Calculated properties

When GdHSe in #187 is calculated with r2SCAN shifted to the HSE06 gap, the refractive index at 589 nm (across c) is 2.96 and the refractive index at 589 nm (along c) is 2.98.
We ran r2SCAN shifted to the HSE06 gap on the strontium yttrium manganese sulfide Sr₂YMnS₅ in #36 and found that its refractive index at 589 nm (along a) is 2.00, its refractive index at 589 nm (along b) is 2.55 and its refractive index at 589 nm (along c) is 2.26.
When the calcium rhodium iridium phosphide CaRhIrP₂ in #154 is calculated with r2SCAN shifted to the HSE06 gap, the refractive index at 589 nm (across c) is 4.33 and the refractive index at 589 nm (along c) is 3.14.
When the rubidium cadmium chloride Rb₂Cd₃Cl₈ in #12 is calculated with r2SCAN+rVV10 shifted to the HSE06 gap, the refractive index at 589 nm (along a) is 1.70, the refractive index at 589 nm (perpendicular to the ab plane) is 1.71 and the refractive index at 589 nm (along b) is 1.71.